Computed values

At the RPBE//rev-vdW-DF2 level, the reaction SiH2I2* → SiH2I* + I* on Si-terminated IrSi(011) (axes b < a < c) precovered with 19.1 Ir per nm² (1.57 nm² surface supercell) (remark: it may split as it lands; the surface itself rearranges; the saddle is mainly another motion than the bond's breaking) shows an activation energy (E_a) relative to the adsorbed reactant state of 0.34 eV.

At the ωB97M-V/C-PCM//B3LYP-D4 level, Si-Si bond oxidation by H2O2 with F⁻ ions in aqueous solution, SiHF2-SiH3 cluster model of silicon (+3 explicit H2O, [preassociated etchant] = 1 M, stepwise oxidation) (remark: this method missed its lab check) shows a free energy of the pre-reaction complex with respect to the isolated reactants at 25 °C of 13.2 kJ mol⁻¹, a Gibbs energy change from the separated reactants to the first intermediate (adduct) at 25 °C of 7.7 kJ mol⁻¹, a ΔG(TS2, 3 H transfers) vs. separated reactants at 25 °C of 35.4 kJ mol⁻¹, a Gibbs free energy of the second intermediate (adduct) relative to the separated reactants at 25 °C of 1.0 kJ mol⁻¹, a Gibbs energy of the third transition state relative to the separated reactants (Si-O forms, Si-Si breaks, O-O breaks and 3 H transfers, 25 °C) of 35.3 kJ/mol and a free energy of the product complex with respect to the isolated reactants at 25 °C of -571.2 kJ mol⁻¹.

At the DFT (LDA) level, calcium and titanium co-doped Al0.75Sc0.25N, hexagonal BN-like polymorph with planarity enforced, 8.33% and 8.33% of cation sites respectively (zero external stress, random alloy modelled by one Al28Sc12Ti4Ca4N48 SQS) (remark: not checked against measurements) shows a unit-cell edge length a of 3.441 angstrom and a unit-cell dimension along the c axis of 4.273 angstrom.

According to HSE06 ΔSCF on r²SCAN+rVV10 geometries, a surface O atom (bonded to Ga, and to Si of the adsorbate; level with the adsorbate-free surface's top heavy atom) beside the adsorbed product of the step O-H* + SiH3(NiPr2) → O-SiH3* + HNiPr2 on GaN(0001) with OH (θ = 3/4) and H2O (θ = 1/4) coadsorbed on separate top-layer Ga atoms (coverage 0.95 × 10¹⁴ cm⁻²) (remark: its lab check passed, but had no case like this; the slab has an unscreened polarization field; the surface is metastable, as it has a lower form; the slab's own field lowers the top's lines by roughly 0.2 eV against the substrate's; the product may have lower forms) has an O 1s binding energy (referenced to the vacuum level of the adsorbate-free surface, calibrated to one measured line) of 535.57 eV.

According to HSE06//r²SCAN+rVV10, the removal of one surface atom as SiHBr(g) on Si(111)-(2×2) adatom/rest-atom model + 3.9 HBr/nm² (adsorbed on the bare surface) (surface unit cell of 1.53 nm²) (remark: not checked against measurements; a rebuilt layer, which a real surface needn't reach; an upper bound) has an energy cost of removal at the easiest site found, with any ligands abstracted from the surface of 4.12 eV.

At the RPBE//rev-vdW-DF2 level, the reaction Ir(C2H4)2(Cp)* → Ir(C2H4)(Cp)* + C2H4* on Ir(211) precovered with 7.7 CO per nm² (1.82 nm² surface supercell) (remark: the reactant is unbound in this method, so this means little) shows an activation energy (E_a) relative to the adsorbed reactant state of 0.05 eV.

According to r²SCAN with half a core hole, an O atom (neighbours Ga at 1.81 Å (which has 4 O), Ga at 1.89 Å (5 O), Ga at 2.02 Å (5 O)) in amorphous gallium-zinc oxide (5:1 Ga:Zn) (pristine structure from quench run 1, 1 eV line broadening, absolute energy scale set by the measured peak of ZnO) (remark: not checked against measurements; a learned potential made the glass) has an O K-edge absorption cross section at the 1st of 3 peaks of 1.21 Mb, an O K-edge XAS peak cross-section (peak 2 of 3) of 0.82 Mb and a peak absorption cross section σ_peak at the oxygen K edge (3rd peak out of 3) of 0.57 Mb.

At the G0W0@r²SCAN + r²SCAN relaxation energies level, Ge replacing Zn (GeZn) in cubic ordered Mg0.25Zn0.75Se in P-43m (alloy with an ordered atomic arrangement) (remark: the host's gap may be too narrow; not converged with the cell's size; not checked against measurements) shows an ε(1+/2+) − E_v of 1.41 eV and an ε(0/1+) − E_v of 1.57 eV.

At the HSE06 on r²SCAN geometries level, an H atom (neighbours Ga at 1.65 Å (which has 3 O), In at 1.89 Å (4 O); nearest O at 2.80 and 2.82 Å) at an O vacancy holding one H (charge +1; as H on metal; the missing O was bonded to 1 In and 2 Ga; nearest metals Ga at 1.6 Å, In at 2.2 Å, Ga at 2.8 Å, In at 3.4 Å and Ga at 3.6 Å) in amorphous indium-gallium oxide (1:1 In:Ga) (remark: such values missed their lab check, which had only other elements; a learned potential made the glass; includes a lasting rearrangement of the glass) shows an electric quadrupole coupling constant C_Q of the ²H nucleus of 0.093 MHz and an electric field gradient asymmetry parameter of 0.10.

At the ωB97M-V/SMD//B3LYP-D4 level, the breaking of the germanium–germanium bond in GeH2(OH)-GeH3 (a molecular model of germanium) by the HF2⁻ anion with the NH4⁺ cation in water (3 more waters included explicitly, 1 mol dm⁻³ etchant with its components already associated, proceeds associatively, not by the lowest path found) (remark: this method missed its lab check; rough, as a constrained structure stands in for a saddle; ωB97M-V's barriers for Ge and SiGe are far above those from measured etch rates) shows an activation free energy at 25 °C (largest rise from the reactants or any earlier minimum) of 132.4 kJ mol⁻¹.

According to DFT-HSE06, a V_N–F complex near the Al2O3/Al0.25Ga0.75N(0001) interface (Al2O3/Al0.25Ga0.75N interface 1, gallium-polar (0001) orientation of the Al0.25Ga0.75N, 1.5 Å into the Al0.25Ga0.75N) (remark: one site in one model; the defect moves or rebonds away from this site; not checked against measurements) has a F trapping energy relative to the F interstitial 5.1 Å into Al0.25Ga0.75N (positive = bound), E_F at the gap center of Al0.25Ga0.75N of 3.65 eV and a binding energy (positive if bound) relative to interstitial F 5.1 Å into the Al0.25Ga0.75N, Fermi level at the CBM of Al0.25Ga0.75N of 2.38 eV.

According to RPBE on r²SCAN geometries, an excess Y atom in non-crystalline Ru46W28N26 (initial guess: largest voids, structure relaxed, mean across sites) (remark: not checked against measurements; a learned potential made the glass; the glass settled further at some sites; an estimate, as the glass settled further at some sites) has a heat of solution relative to bulk Y of -1.58 eV.

According to r²SCAN+rVV10//rev-vdW-DF2, Si2H6* → SiH3SiH2* + H* on Co/Si-terminated CoSi(100) with 3.2 Me-amd per nm² (1.56 nm² cell, Me-amd: N,N'-dimethylacetamidinate) (remark: not checked against measurements; it may split as it lands; the layer rearranges into a lower form than its reference; the layer has a lower arrangement that the search missed; the slab's lower magnetic state isn't used) has an energy of reaction with all species adsorbed separately of -0.02 eV.

According to r²SCAN+rVV10//rev-vdW-DF2, the reaction Ti(N(CH3)2)4* → Ti(N(CH3)2)3* + N(CH3)2* on Si-terminated C54-TiSi2(111) precovered with 7.7 CH3 per nm² (1.82 nm² surface supercell) (remark: the same calculation in rev-vdW-DF2 missed its lab check on clean surfaces' barriers; the surface itself rearranges; the barrier may be too high, as the path starts above the reactants' lowest state; the layer rearranges into a higher form than its reference, and a lower one may exist) has an activation energy (E_a) relative to the adsorbed reactant state of 2.34 eV.

At the PBEsol on rescaled r²SCAN geometries level, a free-standing wire, 1.07 nm across and running along [110], of cubic zirconium nitride (ZrN) in Fm-3m (24 atoms per unit cell, composition Zr12N12, T = 300 K, transport along the wire axis) (remark: not checked against measurements; another spin state competes) shows a ballistic conductance of 5.91 G₀, a Sharvin conductance per unit cross section G_Sh/A of 0.521 ×10¹⁵ S/m², a conductance per unit cross section relative to bulk in the ballistic limit of 0.455, a CRTA conductivity divided by the bulk value at identical τ of 0.181 and a max(G_up, G_down)/G_total in the ballistic limit of 50 %.

At the HSE06 ΔSCF level, an In atom (bonded to 5 O at 2.20 to 2.46 Å and 1 Al at 2.89 Å; 1.8 Å from the defect's centre; 1.0 Å into the amorphous In3GaZn2O8 from the interface) at an O vacancy (charge 0; 0.6 Å into the amorphous In3GaZn2O8 from the interface) in a stack of amorphous In3GaZn2O8 with an amorphous Al2O3 overlayer (remark: atoms' shifts narrowly missed their lab check; one small model of the interface) shows an In 3d binding energy shift relative to the average inside the defect-free amorphous In3GaZn2O8 of -0.24 eV.

At the DFT-r2SCAN level, vacancy-mediated migration of Sb in cubic tungsten (W) in Pm-3n (substitutional on the W site, paired with V_W) shows a Bader atomic charge of antimony in the transition-state configuration of -0.56 e, a local magnetic moment on Sb in the transition state of 0 μ_B, a V_rel (saddle point) of -2.8 Å^3 and a shortest Sb-W interatomic distance at the saddle point of 2.77 angstrom.

At the rev-vdW-DF2//r²SCAN+rVV10 level, the etch reaction InF3(s) + PEt3(g) → InF3(PEt3)(g) of bulk InF3 in R-3c (remark: only r2SCAN+rVV10 has a lab check's verdict) shows a net reaction energy per atom removed of 1.19 eV.

According to rev-vdW-DF2//r²SCAN+rVV10, the removal of one surface atom as SnF4(g) on pristine rutile SnO2(110) after adsorption of 4.7 HF/nm² (surface unit cell of 1.29 nm²) (remark: not checked against measurements; an upper bound; sensitive to the slab's thickness) has an energy cost of removal at the easiest site found, with any ligands abstracted from the surface of 6.94 eV.

According to DFT-HSE06, F replacing O adjacent to N replacing O (FO–NO) in alpha-alumina (charge -1, spin 1/2, about C1 symmetry, nucleus: N with 4 Al at 1.83 to 1.90 Å, part of the defect, 3.24 Å from the atom with the most spin) (remark: this charge is never the stable one) has a local p-channel spin population (PAW-sphere projection) of 0.008 electrons.

At the r²SCAN on HSE06 geometries level, Hf replacing Ge adjacent to a H interstitial (Hf_Ge–H_i) in α-quartz germanium dioxide in P3121 (charge 0, spin 1/2, about C1 symmetry, nucleus: O with 2 Ge at 1.73 to 1.78 Å, 1.78 Å from the atom with the most spin) (remark: this charge is never the stable one) shows an electric quadrupole interaction constant eQV_zz/h of O-17 of -7.63 MHz and a spin density integrated over the atom's Voronoi cell of 0.025 electrons.

According to DFT (LDA), a parallel-stacked MgCl2 (top)/GaS (bottom) bilayer in the AbbA BcA configuration (stacking written from the bottom layer up, anion sites capitalized, lattice mismatch fully accommodated by strain) (remark: not checked against measurements) has a perpendicular distance between facing atomic planes of neighbouring layers of 3.041 angstrom, an electrostatic potential difference (vacuum above minus vacuum below) of 118.4 mV, a rigid-layer shear (C) mode frequency of 17.9 cm^-1 and an interlayer breathing frequency ω_LB in the rigid-layer model of 37.0 cm^-1.

At the harmonic transition-state theory on RPBE//rev-vdW-DF2 level, SiH2Cl2(ads) → SiHCl2(ads) + H(ads) on WSi2(112) (tetragonal, Si termination, W precoverage 18.5 nm⁻²) (1.24 nm² surface supercell) (remark: the layer is metastable; only an estimate, as no saddle converged; may be too fast, as any rise to the separated fragments isn't counted; a reactant or product has no intact minimum; further bonds break past the saddle) shows a base-10 logarithm of the reactive sticking coefficient at 300 °C of 0.0.

At the DFT-r2SCAN level, an O atom (bonded to 2 In and 2 Ga; 2.61 Å from the defect) at an O vacancy (charge 0; the missing O was bonded to 2 In, 1 Ga and 1 Zn; nearest metals In at 1.7 Å, Ga at 1.8 Å, Zn at 2.2 Å, In at 2.4 Å and In at 3.4 Å) in amorphous In-Ga-Zn-O (In:Ga:Zn = 3:2:1) (remark: such values missed their lab check; a learned potential made the glass) shows an electric quadrupole coupling constant C_Q of the O-17 nucleus of -2.04 MHz and an electric field gradient asymmetry parameter of 0.63.